Relaxed structures from a DFT study of Co on B's site in free-standing monolayer h-BN

They can include metastable forms and reference structures, such as a clean host or a free molecule. Learned potentials proposed many of the starting structures, and made any amorphous part.

A slab (B80CoN81, net moment 4 μB), relaxed in HSE06:
162
Lattice="22.4557 0 0 -11.2278 19.4472 0 0 0 16" pbc="T T F"
N -4.991 10.083 7.144
N -2.496 10.083 7.118
N 0 10.083 7.11
N 2.496 10.083 7.118
N 4.991 10.083 7.144
B -3.743 10.803 7.123
B -1.248 10.803 7.1
B 1.248 10.803 7.1
B 3.743 10.803 7.123
N -3.743 12.244 7.118
N -1.248 12.244 7.083
N 1.248 12.244 7.083
N 3.743 12.244 7.118
B -2.496 12.965 7.1
B 0 12.965 7.08
B 2.496 12.965 7.101
N -2.496 14.406 7.111
N 0 14.406 7.084
N 2.496 14.406 7.112
B -1.248 15.126 7.102
B 1.248 15.126 7.102
N -1.248 16.567 7.12
N 1.248 16.567 7.121
B 0 17.287 7.126
N 0 18.728 7.148
B 9.981 0.001 7.173
B 12.475 0.001 7.173
N 9.98 1.441 7.189
N 12.476 1.441 7.19
B 8.731 2.161 7.229
B 11.228 2.161 7.187
B 13.725 2.161 7.231
N 8.732 3.602 7.226
N 11.228 3.602 7.191
N 13.724 3.601 7.228
B 9.98 4.322 7.2
B 12.476 4.322 7.201
N 7.485 5.761 7.225
N 9.98 5.762 7.192
N 12.476 5.762 7.193
N 14.971 5.761 7.227
B 6.237 6.481 7.227
B 8.733 6.482 7.198
B 11.228 6.482 7.189
B 13.723 6.482 7.199
B 16.219 6.481 7.229
N -3.744 7.924 7.189
N -1.248 7.924 7.195
N 1.248 7.924 7.195
N 3.744 7.924 7.188
N 6.238 7.922 7.186
N 8.733 7.923 7.188
N 11.228 7.923 7.191
N 13.723 7.923 7.189
N 16.218 7.922 7.187
B -4.991 8.643 7.17
B -2.496 8.643 7.164
B 0 8.643 7.164
B 2.496 8.643 7.163
B 4.991 8.643 7.169
B 7.486 8.643 7.183
B 9.981 8.644 7.197
B 12.475 8.644 7.198
B 14.97 8.643 7.184
N 7.487 10.084 7.185
N 9.981 10.084 7.224
N 12.475 10.084 7.224
N 14.969 10.084 7.185
B -6.238 10.803 7.169
B 6.238 10.803 7.169
B 8.734 10.805 7.226
B 13.722 10.805 7.226
N -6.238 12.243 7.187
N 6.238 12.243 7.188
B -4.99 12.964 7.163
B 4.991 12.964 7.164
N -4.99 14.405 7.195
N 4.99 14.404 7.197
B -3.742 15.125 7.165
B 3.743 15.125 7.166
N -3.742 16.566 7.196
N 3.742 16.566 7.198
B -2.494 17.287 7.166
B 2.495 17.287 7.167
N -2.493 18.728 7.19
N 2.493 18.728 7.192
B 7.49 0.001 7.265
B 14.966 0.001 7.267
N 7.484 1.442 7.282
N 14.972 1.441 7.285
N 6.238 3.601 7.335
N 16.218 3.601 7.338
B 7.484 4.321 7.258
B 14.972 4.321 7.261
N -2.499 5.77 7.334
N 2.5 5.77 7.332
N 4.99 5.76 7.28
N 17.466 5.76 7.282
B -3.746 6.486 7.265
B -1.249 6.486 7.297
B 1.249 6.486 7.296
B 3.746 6.486 7.263
B 11.228 10.805 7.257
N 8.735 12.246 7.28
N 11.228 12.244 7.333
N 13.721 12.246 7.279
B -7.484 12.96 7.262
B 7.484 12.96 7.263
N -7.48 14.397 7.331
N 7.48 14.397 7.333
B -6.235 15.122 7.296
B 6.235 15.122 7.298
B -4.986 17.286 7.297
B 4.986 17.286 7.3
N -4.981 18.727 7.334
N 4.981 18.727 7.336
B 6.236 2.161 7.37
B 16.22 2.161 7.373
B 4.99 4.32 7.369
B 17.466 4.319 7.372
N 0 5.77 7.37
B 9.982 12.966 7.368
B 12.474 12.966 7.368
N -6.231 16.562 7.369
N 6.231 16.562 7.371
B 5.011 0.001 7.487
B 17.445 0 7.49
N 4.992 1.442 7.504
N 17.464 1.442 7.507
N 3.745 3.602 7.504
N 18.711 3.602 7.506
B -2.506 4.339 7.489
B 2.506 4.339 7.487
N 9.981 14.403 7.503
N 12.475 14.403 7.502
B -8.723 15.108 7.485
B 8.723 15.108 7.487
B 3.742 2.16 7.637
B 18.715 2.16 7.64
N -1.263 3.639 7.648
N 1.263 3.639 7.647
B 0 4.342 7.563
B 11.228 15.127 7.636
N -8.708 16.534 7.644
N 8.708 16.534 7.647
B -7.467 17.276 7.561
B 7.467 17.276 7.564
N -7.445 18.721 7.646
N 7.445 18.721 7.649
N 2.506 1.447 7.915
N 19.95 1.447 7.917
N 11.228 16.553 7.914
B -1.27 2.238 7.983
B 1.27 2.238 7.982
B -9.925 17.228 7.979
B 9.925 17.228 7.982
B -8.655 19.428 7.98
B 8.655 19.428 7.984
N 0 1.695 8.363
N -9.761 18.6 8.358
N 9.76 18.599 8.363
Co 0.001 -0.001 8.92

A slab (B80CoN81, net moment 2 μB), relaxed in HSE06:
162
Lattice="22.4557 0 0 -11.2278 19.4472 0 0 0 16" pbc="T T F"
N 1.247 7.927 7.149
N 3.744 7.927 7.119
N 6.239 7.922 7.121
N 8.735 7.921 7.149
B -0.002 8.646 7.146
B 2.495 8.646 7.11
B 4.992 8.644 7.102
B 7.487 8.642 7.126
N -0.003 10.086 7.107
N 2.494 10.086 7.076
N 4.99 10.084 7.079
N 7.486 10.082 7.119
B -1.25 10.806 7.123
B 1.245 10.806 7.084
B 3.742 10.805 7.072
B 6.238 10.802 7.101
N -1.251 12.247 7.118
N 1.244 12.247 7.08
N 3.74 12.245 7.076
N 6.235 12.241 7.117
B -0.003 12.967 7.103
B 2.493 12.966 7.084
B 4.988 12.964 7.109
N -0.004 14.408 7.119
N 2.492 14.407 7.108
N 4.987 14.404 7.148
B 1.245 15.127 7.125
B 3.74 15.126 7.147
B 9.98 0.001 7.225
B 12.476 0 7.225
N 9.981 1.441 7.232
N 12.479 1.44 7.243
B 8.733 2.161 7.25
B 11.231 2.16 7.232
N 8.735 3.601 7.229
N 11.231 3.6 7.227
B 7.487 4.322 7.231
B 9.983 4.32 7.213
B 12.48 4.319 7.242
N 2.501 5.775 7.25
N 4.992 5.763 7.208
N 7.487 5.761 7.185
N 9.983 5.761 7.192
N 12.479 5.76 7.227
B 1.249 6.489 7.234
B 3.747 6.489 7.187
B 6.24 6.482 7.167
B 8.735 6.481 7.172
B 11.231 6.48 7.2
B 13.727 6.479 7.24
N -3.743 7.923 7.227
N -1.249 7.926 7.193
N 11.23 7.921 7.19
N 13.726 7.92 7.223
N 16.22 7.92 7.239
B -4.99 8.643 7.22
B -2.497 8.645 7.188
B 9.983 8.641 7.169
B 12.478 8.641 7.209
B 14.973 8.641 7.227
N -4.991 10.084 7.199
N -2.498 10.086 7.153
N 9.982 10.081 7.18
N 12.476 10.081 7.223
N 14.971 10.082 7.226
B -6.239 10.804 7.219
B -3.745 10.806 7.174
B 8.734 10.802 7.163
B 11.229 10.802 7.225
B 13.723 10.803 7.243
N -6.24 12.245 7.239
N -3.746 12.247 7.176
N 8.733 12.241 7.202
B -4.994 12.967 7.223
B -2.499 12.967 7.153
B 7.482 12.957 7.183
N -2.5 14.408 7.172
N 7.477 14.393 7.246
B -3.747 15.128 7.228
B -1.251 15.128 7.155
B 6.233 15.121 7.232
N -1.251 16.568 7.18
N 1.245 16.568 7.157
N 3.74 16.566 7.195
B -2.499 17.288 7.227
B -0.002 17.288 7.178
B 2.493 17.287 7.192
N -2.497 18.729 7.245
N -0.001 18.728 7.204
N 2.495 18.727 7.231
B 7.484 0.002 7.3
B 14.971 -0.001 7.298
N 7.484 1.442 7.295
N 14.978 1.439 7.328
B 6.237 2.164 7.345
B 13.729 2.159 7.282
N 6.24 3.603 7.292
N 13.728 3.599 7.28
B 4.992 4.324 7.299
B 14.977 4.318 7.311
N -2.495 5.766 7.338
N 0.001 5.773 7.317
N 14.975 5.758 7.278
N 17.47 5.757 7.325
B -3.741 6.483 7.295
B -1.248 6.488 7.28
B 16.223 6.478 7.279
N 11.227 12.241 7.284
N 13.721 12.244 7.287
B 9.979 12.961 7.292
B 12.473 12.963 7.337
B 14.969 12.964 7.293
N -4.995 14.408 7.257
B -6.241 15.127 7.338
N -3.747 16.569 7.259
N 6.23 16.56 7.315
B -4.994 17.289 7.341
B 4.986 17.284 7.281
N 4.988 18.725 7.34
B 16.229 2.157 7.407
N 3.748 3.609 7.414
N 16.224 3.598 7.383
B 2.507 4.344 7.391
B 17.474 4.315 7.406
N -7.488 14.404 7.359
N 9.977 14.396 7.405
B 8.72 15.104 7.384
N -6.242 16.568 7.4
N -4.991 18.73 7.364
B 4.995 0.005 7.475
N 4.991 1.446 7.46
N 17.475 1.437 7.517
B 3.745 2.17 7.549
N 1.266 3.645 7.538
N 18.721 3.596 7.517
B -2.494 4.331 7.477
B 0.004 4.343 7.488
N 12.472 14.401 7.452
B 11.221 15.117 7.54
B 13.721 15.117 7.469
N 8.706 16.528 7.531
B -7.485 17.286 7.544
B 7.47 17.273 7.484
B 6.231 19.442 7.477
B 18.73 2.151 7.632
N -1.248 3.628 7.594
N -8.729 16.553 7.603
N -7.474 18.73 7.607
N 7.464 18.715 7.591
B 2.528 0.012 7.848
N 2.506 1.462 7.788
N 11.215 16.544 7.779
B 9.925 17.225 7.841
B 12.482 17.249 7.843
N 19.974 1.434 7.868
B -1.238 2.214 7.905
B 1.271 2.241 7.853
B 8.694 19.415 7.899
N 0.039 1.656 8.231
N -9.85 18.649 8.157
N 9.818 18.586 8.215
Co 22.45 0 8.928

A slab (B80CoN81, net moment 2 μB), relaxed in HSE06:
162
Lattice="22.4557 0 0 -11.2278 19.4472 0 0 0 16" pbc="T T F"
N -3.744 7.927 7.117
N -1.247 7.927 7.145
N 13.721 7.921 7.149
N 16.217 7.922 7.121
B -4.992 8.644 7.1
B -2.495 8.646 7.107
B 0.001 8.646 7.142
B 14.969 8.641 7.124
N -4.99 10.084 7.076
N -2.494 10.086 7.073
N 0.002 10.086 7.104
N 14.969 10.082 7.116
B -6.238 10.802 7.097
B -3.742 10.805 7.07
B -1.246 10.806 7.082
B 1.25 10.806 7.122
N -6.235 12.241 7.114
N -3.741 12.245 7.076
N -1.245 12.247 7.081
N 1.251 12.247 7.12
B -4.988 12.964 7.108
B -2.493 12.966 7.086
B 0.003 12.967 7.107
N -4.987 14.404 7.15
N -2.492 14.407 7.114
N 0.004 14.408 7.127
B -1.245 15.127 7.134
B 9.979 0 7.239
B 12.476 0.001 7.242
N 12.475 1.441 7.248
B 11.225 2.16 7.246
N 11.225 3.6 7.239
N 13.721 3.601 7.242
B 12.473 4.32 7.223
B 14.969 4.321 7.242
N -2.501 5.775 7.25
N 9.977 5.759 7.231
N 12.473 5.76 7.198
N 14.969 5.761 7.191
N 17.464 5.763 7.212
B -3.747 6.489 7.187
B -1.249 6.489 7.231
B 8.729 6.479 7.241
B 11.225 6.48 7.203
B 13.721 6.48 7.176
B 16.216 6.482 7.17
N 1.249 7.926 7.188
N 3.743 7.923 7.222
N 6.236 7.919 7.235
N 8.73 7.92 7.222
N 11.225 7.92 7.189
B 2.496 8.645 7.184
B 4.99 8.643 7.216
B 7.483 8.64 7.224
B 9.978 8.64 7.207
B 12.473 8.641 7.168
N 2.497 10.086 7.151
N 4.991 10.084 7.195
N 7.485 10.082 7.222
N 9.979 10.081 7.218
N 12.474 10.081 7.176
B 3.745 10.806 7.172
B 6.238 10.804 7.216
B 8.733 10.802 7.238
B 11.227 10.801 7.22
B 13.722 10.801 7.158
N 3.746 12.247 7.178
N 6.24 12.245 7.238
N 13.723 12.241 7.197
B -7.482 12.957 7.179
B 2.499 12.967 7.158
B 4.993 12.967 7.225
N -7.478 14.394 7.243
N 2.499 14.408 7.18
B -6.233 15.121 7.232
B -3.74 15.126 7.152
B 1.251 15.128 7.166
B 3.747 15.128 7.238
N -3.74 16.566 7.202
N -1.245 16.568 7.169
N 1.251 16.568 7.194
B -2.494 17.287 7.203
B 0.002 17.288 7.193
B 2.498 17.288 7.242
N -2.496 18.727 7.243
N 0.001 18.728 7.22
B 7.484 -0.001 7.307
B 14.972 0.002 7.316
N 7.478 1.439 7.337
N 9.977 1.44 7.257
N 14.972 1.442 7.311
B 8.726 2.159 7.292
B 13.723 2.161 7.265
N 8.728 3.599 7.287
N 16.216 3.603 7.303
B 7.479 4.318 7.315
B 9.976 4.319 7.25
B 17.464 4.324 7.307
N -0.001 5.774 7.314
N 2.495 5.767 7.333
N 4.985 5.757 7.323
N 7.481 5.758 7.279
B 1.248 6.488 7.275
B 3.742 6.483 7.29
B 6.233 6.478 7.277
N 8.734 12.243 7.283
N 11.228 12.241 7.278
B 7.487 12.963 7.291
B 9.983 12.962 7.332
B 12.476 12.96 7.286
N 4.994 14.408 7.262
B 6.241 15.127 7.343
N -6.231 16.56 7.317
N 3.747 16.569 7.272
B -4.987 17.285 7.286
N -4.988 18.725 7.347
N 2.497 18.729 7.262
B 6.227 2.157 7.413
B 16.219 2.163 7.359
N 6.231 3.598 7.386
N 18.709 3.608 7.422
B -2.506 4.344 7.395
B 4.981 4.315 7.407
N 7.487 14.403 7.359
N 9.984 14.4 7.447
N 12.479 14.396 7.399
B -8.721 15.104 7.38
N 6.242 16.568 7.408
B 4.993 17.289 7.353
N 4.991 18.729 7.379
B 17.461 0.005 7.488
N 4.98 1.437 7.521
N 17.466 1.446 7.473
N -1.266 3.645 7.542
N 3.735 3.596 7.517
B -0.004 4.343 7.489
B 2.494 4.332 7.476
B 8.734 15.116 7.467
B 11.234 15.116 7.534
N -8.707 16.528 7.527
B -7.472 17.273 7.483
B 7.485 17.285 7.55
B -6.232 19.442 7.482
B 3.725 2.152 7.634
B 18.713 2.17 7.56
N 1.248 3.63 7.595
N 8.729 16.551 7.604
N -7.466 18.715 7.592
N 7.475 18.73 7.617
N 19.952 1.462 7.799
N 11.24 16.542 7.772
B -9.928 17.224 7.833
B 9.974 17.247 7.841
B 19.93 0.012 7.855
N 2.481 1.435 7.87
B -1.269 2.243 7.864
B 1.238 2.217 7.913
B -8.697 19.417 7.896
N -0.037 1.662 8.248
N -9.824 18.586 8.203
N 9.853 18.646 8.158
Co -11.22 19.445 8.93

A slab (B80CoN81, charge +2), relaxed in HSE06:
162
Lattice="22.4557 0 0 -11.2278 19.4472 0 0 0 16" pbc="T T F"
N 9.981 5.762 7.246
B 8.732 6.48 7.247
B 11.227 6.484 7.243
N 3.743 7.923 7.249
N 6.238 7.922 7.241
N 8.733 7.922 7.239
N 11.228 7.923 7.241
N 13.723 7.922 7.246
B -4.989 8.643 7.244
B -2.497 8.642 7.244
B -0.001 8.645 7.242
B 2.498 8.643 7.237
B 4.99 8.641 7.234
B 7.485 8.644 7.237
B 9.983 8.642 7.243
B 12.474 8.641 7.246
B 14.97 8.644 7.245
N -4.991 10.083 7.227
N -2.495 10.084 7.215
N 0 10.083 7.21
N 2.495 10.083 7.212
N 4.991 10.083 7.222
N 7.486 10.083 7.239
N 14.97 10.083 7.244
B -3.744 10.805 7.217
B -1.246 10.804 7.205
B 1.247 10.802 7.204
B 3.742 10.805 7.214
B 6.24 10.803 7.235
B 16.217 10.801 7.239
N -3.743 12.244 7.216
N -1.248 12.245 7.197
N 1.248 12.245 7.197
N 3.743 12.244 7.216
B -4.988 12.963 7.244
B -2.496 12.963 7.208
B -0.001 12.967 7.197
B 2.497 12.965 7.209
B 4.989 12.962 7.245
N -2.496 14.406 7.218
N 0 14.406 7.203
N 2.496 14.406 7.222
B -1.245 15.126 7.214
B 1.246 15.125 7.216
N -1.247 16.566 7.228
N 1.247 16.566 7.231
B -0.001 17.288 7.232
N 0 18.727 7.245
B 7.488 0.002 7.314
B 9.983 0.001 7.256
B 12.474 -0.001 7.261
B 14.966 0.002 7.328
N 7.485 1.441 7.318
N 9.981 1.441 7.261
N 12.476 1.441 7.268
N 14.971 1.441 7.335
B 8.733 2.16 7.281
B 11.227 2.163 7.259
B 13.725 2.161 7.294
N 6.238 3.601 7.34
N 8.733 3.601 7.273
N 11.228 3.601 7.256
N 13.723 3.601 7.285
B 7.485 4.323 7.289
B 9.983 4.321 7.256
B 12.474 4.32 7.262
B 14.969 4.323 7.306
N 2.497 5.765 7.345
N 4.99 5.761 7.303
N 7.485 5.761 7.265
N 12.476 5.762 7.252
N 14.971 5.761 7.279
N 17.465 5.761 7.322
B -3.746 6.486 7.31
B -1.247 6.485 7.33
B 1.247 6.483 7.323
B 3.744 6.486 7.296
B 6.24 6.481 7.267
B 13.725 6.482 7.256
B 16.217 6.48 7.282
N -3.743 7.923 7.259
N -1.248 7.923 7.264
N 1.248 7.923 7.26
N 16.218 7.922 7.252
N 9.981 10.084 7.258
N 12.475 10.083 7.26
B 8.732 10.802 7.262
B 11.227 10.805 7.278
B 13.725 10.803 7.265
N -6.238 12.244 7.254
N 6.238 12.244 7.253
N 8.734 12.245 7.299
N 11.228 12.244 7.326
N 13.722 12.244 7.301
B -7.485 12.963 7.299
B 7.484 12.963 7.298
N -7.483 14.402 7.35
N -4.991 14.405 7.269
N 4.991 14.405 7.272
B -6.237 15.121 7.333
B -3.743 15.127 7.252
B 3.741 15.127 7.257
B 6.238 15.123 7.336
N -3.742 16.566 7.275
N 3.742 16.566 7.283
B -4.984 17.287 7.34
B -2.495 17.285 7.255
B 2.496 17.287 7.262
B 4.985 17.285 7.35
N -2.494 18.727 7.269
N 2.494 18.727 7.278
B 6.242 2.162 7.369
B 16.215 2.16 7.391
N 16.218 3.601 7.362
B 2.503 4.33 7.444
B 4.991 4.32 7.361
B 17.466 4.322 7.384
N -2.497 5.766 7.359
N 0 5.765 7.372
B 9.983 12.963 7.351
B 12.474 12.961 7.352
N 7.484 14.402 7.351
N 9.981 14.403 7.442
N 12.476 14.403 7.443
B -8.726 15.115 7.444
B 8.728 15.114 7.444
N -6.235 16.565 7.387
N 6.235 16.565 7.391
N -4.985 18.727 7.362
N 4.985 18.727 7.377
B 5.001 -0.001 7.46
B 17.455 0 7.478
N 4.992 1.441 7.46
N 17.464 1.441 7.483
B 3.746 2.164 7.542
N 1.254 3.617 7.547
N 3.744 3.601 7.451
N 18.712 3.602 7.475
B -2.502 4.33 7.462
B -0.002 4.334 7.496
B 11.228 15.122 7.527
B -7.475 17.283 7.509
B 7.474 17.284 7.513
B 18.708 2.165 7.566
N -1.254 3.619 7.564
N -8.722 16.553 7.555
N 8.723 16.554 7.552
N -7.467 18.724 7.569
N 7.466 18.723 7.582
N 2.504 1.443 7.728
N 11.229 16.556 7.708
N 19.954 1.443 7.755
B -1.26 2.198 7.784
B 1.263 2.193 7.763
B -9.962 17.254 7.761
B 9.964 17.255 7.755
B -8.693 19.444 7.779
B 8.692 19.441 7.795
N 0.003 1.572 8.035
N -9.874 18.663 8.044
N 9.874 18.66 8.04
Co -0.004 0.009 8.803

A slab (B80CoN81, charge -1, net moment 3 μB), relaxed in r2SCAN+rVV10:
162
Lattice="22.4948 0 0 -11.2474 19.4811 0 0 0 16" pbc="T T F"
B 1.25 10.821 6.947
N -1.25 12.265 6.93
N 1.25 12.265 6.925
B 0 12.987 6.922
B 2.501 12.988 6.944
N 0 14.43 6.922
B -1.251 15.152 6.944
B 1.251 15.152 6.942
B 9.996 -0.001 7.032
B 12.499 -0.001 7.035
N 1.25 7.936 7.048
B -2.499 8.655 7.036
B 0 8.655 7.018
B 2.499 8.655 7.019
B 4.998 8.657 7.04
N -4.999 10.101 7.034
N -2.5 10.1 6.983
N 0 10.1 6.96
N 2.5 10.1 6.968
N 4.999 10.101 7.009
B -3.75 10.822 6.997
B -1.25 10.821 6.954
B 3.75 10.822 6.978
B 6.249 10.824 7.045
N -3.75 12.265 6.983
N 3.75 12.266 6.968
B -5.001 12.989 7.036
B -2.501 12.987 6.954
B 5.001 12.989 7.021
N -2.5 14.43 6.958
N 2.5 14.43 6.952
N 4.999 14.43 7.048
B -3.752 15.153 7.017
B 3.752 15.153 7.011
N -3.749 16.595 7.045
N -1.25 16.595 6.963
N 1.25 16.595 6.962
N 3.75 16.595 7.044
B -2.502 17.317 7.014
B 0 17.317 6.971
B 2.503 17.317 7.015
N -2.499 18.759 7.046
N 0 18.76 7
B 7.495 -0.002 7.132
B 15 -0.002 7.139
N 9.996 1.443 7.059
N 12.499 1.443 7.064
B 8.741 2.162 7.108
B 11.248 2.163 7.064
B 13.754 2.162 7.119
N 8.746 3.606 7.113
N 11.248 3.607 7.079
N 13.749 3.606 7.128
B 9.995 4.327 7.09
B 12.5 4.327 7.099
N 7.496 5.77 7.116
N 9.997 5.771 7.089
N 12.498 5.771 7.1
N 14.998 5.77 7.141
B 3.747 6.491 7.136
B 6.243 6.489 7.113
B 8.745 6.492 7.094
B 11.248 6.493 7.094
B 13.75 6.492 7.113
B 16.252 6.489 7.141
N -3.749 7.937 7.076
N -1.25 7.936 7.057
N 3.749 7.936 7.052
N 6.248 7.935 7.067
N 8.748 7.937 7.086
N 11.247 7.937 7.104
N 13.747 7.936 7.107
N 16.247 7.935 7.096
B -4.998 8.657 7.067
B 7.497 8.659 7.073
B 9.997 8.661 7.106
B 12.498 8.661 7.117
B 14.998 8.659 7.098
N 7.499 10.102 7.075
N 9.998 10.103 7.138
N 12.497 10.103 7.148
N 14.996 10.102 7.098
B -6.249 10.824 7.068
B 8.749 10.829 7.13
B 13.746 10.829 7.146
N -6.249 12.265 7.078
N 6.249 12.265 7.06
B 7.499 12.99 7.149
N -4.999 14.43 7.057
N 2.5 18.759 7.05
N 7.494 1.442 7.161
N 15.001 1.442 7.173
N 6.246 3.606 7.232
B 7.492 4.325 7.151
B 15.003 4.325 7.172
N -2.502 5.777 7.216
N 0 5.777 7.228
N 2.502 5.777 7.2
N 4.996 5.768 7.164
N 17.498 5.768 7.191
B -3.747 6.491 7.159
B -1.249 6.491 7.164
B 1.249 6.491 7.155
B 11.247 10.83 7.181
N 8.75 12.269 7.184
N 13.745 12.269 7.197
B -7.499 12.99 7.162
N -7.495 14.425 7.219
N 7.495 14.426 7.21
B -6.25 15.154 7.165
B 6.251 15.154 7.158
N -6.244 16.592 7.229
N 6.244 16.592 7.227
B -5.002 17.316 7.154
B 5.002 17.317 7.154
N -4.994 18.758 7.198
N 4.994 18.758 7.203
B 6.236 2.159 7.263
B 16.259 2.159 7.279
N 16.249 3.606 7.253
B 4.988 4.32 7.265
B 17.506 4.32 7.287
N 11.247 12.268 7.263
B 10 13 7.289
B 12.495 13 7.295
N 4.997 1.442 7.404
N 17.498 1.442 7.417
N 3.748 3.605 7.405
N 18.747 3.605 7.421
B -2.498 4.334 7.383
B 0 4.336 7.433
B 2.498 4.334 7.37
N 9.998 14.432 7.425
N 12.496 14.432 7.428
B -8.742 15.15 7.388
B 8.742 15.15 7.383
B -7.492 17.313 7.435
B 7.492 17.312 7.436
B -6.244 19.477 7.369
B 6.245 19.476 7.377
N -1.261 3.639 7.53
N 1.262 3.639 7.525
N -8.726 16.569 7.534
N 8.726 16.569 7.533
N -7.465 18.754 7.526
N 7.465 18.753 7.53
B 3.73 2.153 7.557
B 18.766 2.152 7.569
B 11.247 15.174 7.575
N 2.509 1.448 7.86
N 19.988 1.447 7.867
B -1.242 2.226 7.93
B 1.245 2.226 7.926
N 11.247 16.586 7.871
B -9.941 17.292 7.933
B 9.94 17.291 7.936
B -8.697 19.445 7.927
B 8.697 19.444 7.933
N 0.002 1.698 8.332
N -9.775 18.634 8.334
N 9.775 18.631 8.34
Co 0 0.001 9.078

A slab (B80CoN81, charge -1, net moment 1 μB), relaxed in r2SCAN+rVV10:
162
Lattice="22.4948 0 0 -11.2474 19.4811 0 0 0 16" pbc="T T F"
B -2.498 8.659 7.049
N -4.998 10.102 7.029
N -2.498 10.103 7.008
N 0.002 10.104 7.027
B -3.748 10.824 7.01
B -1.247 10.824 7.007
B 1.252 10.824 7.042
N -3.747 12.267 7.007
N -1.247 12.268 6.999
N 1.253 12.268 7.033
B -4.998 12.988 7.047
B -2.498 12.989 7.008
B 0.003 12.99 7.019
N -2.496 14.432 7.029
N 0.004 14.433 7.035
B -1.247 15.154 7.045
B 16.248 6.491 7.146
N -3.75 7.941 7.071
N -1.249 7.941 7.082
N 1.251 7.94 7.119
N 13.745 7.936 7.131
N 16.246 7.936 7.092
B -4.999 8.659 7.06
B 0.002 8.659 7.072
B 2.5 8.658 7.116
B 14.996 8.658 7.101
N 2.502 10.103 7.074
N 5 10.102 7.133
N 14.996 10.101 7.089
B -6.248 10.823 7.058
B 3.751 10.824 7.099
B 13.746 10.826 7.139
N -6.246 12.263 7.067
N 3.752 12.268 7.097
B -7.496 12.986 7.144
B 2.504 12.99 7.07
B 5.003 12.992 7.149
N -4.995 14.429 7.08
N 2.503 14.433 7.088
B -3.748 15.154 7.073
B 1.254 15.155 7.073
B 3.755 15.156 7.149
N -3.746 16.595 7.122
N -1.247 16.596 7.079
N 1.253 16.597 7.102
B -2.5 17.317 7.12
B 0.002 17.318 7.105
N 0.001 18.76 7.141
B 9.995 -0.001 7.168
B 12.499 0 7.171
N 9.993 1.442 7.199
N 12.497 1.443 7.191
B 8.737 2.161 7.245
B 11.244 2.162 7.196
B 13.751 2.163 7.219
N 11.244 3.606 7.201
N 13.746 3.607 7.209
B 9.991 4.326 7.217
B 12.496 4.327 7.193
B 15 4.327 7.218
N -2.504 5.785 7.21
N 7.493 5.768 7.248
N 9.994 5.77 7.205
N 12.495 5.771 7.176
N 14.996 5.772 7.17
N 17.496 5.773 7.186
B -3.749 6.497 7.151
B -1.249 6.496 7.18
B 1.248 6.494 7.219
B 3.744 6.491 7.242
B 6.24 6.487 7.241
B 8.742 6.49 7.214
B 11.244 6.492 7.182
B 13.747 6.492 7.156
N 3.749 7.937 7.163
N 6.245 7.933 7.192
N 8.745 7.934 7.194
N 11.245 7.935 7.172
B 4.997 8.657 7.161
B 7.495 8.657 7.188
B 9.995 8.658 7.186
B 12.496 8.659 7.152
N 7.498 10.101 7.181
N 9.997 10.101 7.199
N 12.496 10.101 7.162
B 6.249 10.825 7.162
B 8.748 10.827 7.208
B 11.247 10.827 7.207
N 6.25 12.267 7.176
N 13.747 12.265 7.177
B 7.501 12.992 7.242
N -7.49 14.42 7.203
N 5.002 14.433 7.18
B -6.246 15.151 7.177
N 3.753 16.597 7.184
B -4.999 17.315 7.22
B 2.505 17.318 7.156
N -2.5 18.759 7.169
N 2.501 18.761 7.185
B -3.755 19.479 7.246
B 15.002 0 7.253
N 7.489 1.441 7.289
N 14.999 1.444 7.263
B 16.256 2.163 7.33
N 8.742 3.605 7.251
N 16.246 3.609 7.282
B 7.487 4.323 7.285
B 17.502 4.327 7.291
N -0.001 5.784 7.263
N 2.498 5.777 7.284
N 4.992 5.766 7.285
N 8.75 12.267 7.25
N 11.248 12.265 7.269
B 10.001 12.996 7.317
B 12.498 12.994 7.279
N 7.499 14.429 7.305
B 6.255 15.157 7.274
N -6.24 16.589 7.26
N 6.251 16.597 7.338
B 5.006 17.319 7.278
N -4.996 18.757 7.287
N 4.998 18.761 7.313
B 17.499 0.001 7.446
N 17.498 1.448 7.45
B 6.229 2.156 7.382
N 6.24 3.603 7.359
N 18.743 3.615 7.415
B -2.503 4.346 7.378
B 2.491 4.333 7.45
B 4.982 4.316 7.381
N 10.002 14.429 7.437
N 12.502 14.424 7.401
B -8.736 15.14 7.368
B 8.75 15.154 7.436
B -6.251 19.472 7.45
N 4.987 1.438 7.501
N 3.738 3.6 7.501
N -1.267 3.655 7.537
B -0.004 4.344 7.466
N -8.717 16.556 7.526
B -7.488 17.306 7.46
B 7.504 17.32 7.503
B 3.715 2.145 7.639
B 18.761 2.165 7.566
N 1.251 3.639 7.582
B 11.255 15.164 7.552
N 8.742 16.579 7.573
N -7.473 18.746 7.578
N 7.482 18.762 7.58
N 19.987 1.466 7.835
N 11.262 16.574 7.82
N 2.485 1.436 7.91
B -1.257 2.248 7.931
B -9.932 17.268 7.915
B 9.984 17.303 7.869
B 8.731 19.475 7.876
B 1.221 2.222 7.972
B -8.716 19.43 7.964
N 9.872 18.685 8.163
N -9.794 18.597 8.344
N -0.037 1.707 8.364
Co 0.003 -0.001 9.001
